Calculated properties

Q: What does GGA-PBE give for an AlH3(11-20) slab (R-3c, #167) (4.5 Å film)?
A: The ionization energy is 6.4 eV.

Task: estimate the r2SCAN+SOC result for the (110) surface of GaAlN2 (P4/mmm) (8.3 Å film).
Answer: ionization energy 4.4 eV